[DFT (r2SCAN)] SrPdPtGe2 in P4/nmm: ε2^inter(0.5 eV) = 43, ε2^inter(0.75 eV) = 53, ε2^inter(1 eV) = 48, ε2^inter(1.25 eV) = 27, ε2^inter(1.5 eV) = 23, ε2^inter(2 eV) = 11
[DFT (r2SCAN)] Nb2V3Ru in R-3m: ε2^inter(0.5 eV) = 55, ε2^inter(0.75 eV) = 46, ε2^inter(1 eV) = 41, ε2^inter(1.25 eV) = 37, ε2^inter(1.5 eV) = 42, ε2^inter(2 eV) = 40
[DFT (r2SCAN)] Cu5Al in C2/m: ε2^inter(0.5 eV) = 64, ε2^inter(0.75 eV) = 17, ε2^inter(1 eV) = 7.0, ε2^inter(1.25 eV) = 3.9, ε2^inter(1.5 eV) = 2.8, ε2^inter(2 eV) = 2.5
[DFT (r2SCAN)] Ru2FeGa in Fm-3m: ε2^inter(3 eV) = 21, ε2^inter(5 eV) = 7.5
[DFT (r2SCAN)] Pd5AuBi2 in Pmma: ε2^inter(3 eV) = 14, ε2^inter(5 eV) = 6.7
[r2SCAN+rVV10] GdSiI in P-3m1: ε2^inter(3 eV) = 5.9, ε2^inter(5 eV) = 5.9
[DFT (r2SCAN)] Ta5Al in Cmmm: ε2^inter(0.5 eV) = 98, ε2^inter(0.75 eV) = 58, ε2^inter(1 eV) = 41, ε2^inter(1.25 eV) = 29, ε2^inter(1.5 eV) = 25, ε2^inter(2 eV) = 26
[DFT (r2SCAN)] Mg2In6Ga in C2/m: ε2^inter(3 eV) = 5.2, ε2^inter(5 eV) = 1.1
[DFT (r2SCAN)] Cu2TiSn in Pmmn: ε2^inter(0.5 eV) = 52, ε2^inter(0.75 eV) = 36, ε2^inter(1 eV) = 35, ε2^inter(1.25 eV) = 23, ε2^inter(1.5 eV) = 20, ε2^inter(2 eV) = 15
[DFT (r2SCAN)] HfV4W in F-43m: ε2^inter(0.5 eV) = 53, ε2^inter(0.75 eV) = 49, ε2^inter(1 eV) = 40, ε2^inter(1.25 eV) = 34, ε2^inter(1.5 eV) = 37, ε2^inter(2 eV) = 41
[r2SCAN+rVV10] La2NF2 in P-3m1: ε2^inter(3 eV) = 1.5, ε2^inter(5 eV) = 3.8
[DFT (r2SCAN)] La2NiIr in Amm2: ε2^inter(0.5 eV) = 21, ε2^inter(0.75 eV) = 20, ε2^inter(1 eV) = 25, ε2^inter(1.25 eV) = 30, ε2^inter(1.5 eV) = 29, ε2^inter(2 eV) = 26